Q: What does DFT-r2SCAN give for K substituting for Cs in CsCl2 [I4/mmm] (1 in 10)?
A: The substitution energy is 0.19 eV.

Task: estimate the r²SCAN+SOC result for a neutral Zn-on-Ge antisite defect (4-fold site) in Ba₂ZnGa₄Ge₃ [P4̄m2] (30-atom simulation cell).
Answer: near-Fermi-level density of states (DOS, window half-width ≈ 0.4 eV) 0.276 states/eV per atom

Q: What does DFT-PBEsol give for rock salt magnesium selenide?
A: The calculated energy gap is 1.78 eV.
In the lab, MgSe (zinc blende, F-43m) shows a band gap of 4.05 eV (300 K).

Q: What does DFT-HSE06 give for a (001) slab of Y₂InN [Cmcm] (4.8 Å slab)?
A: The WF is 2.87 eV.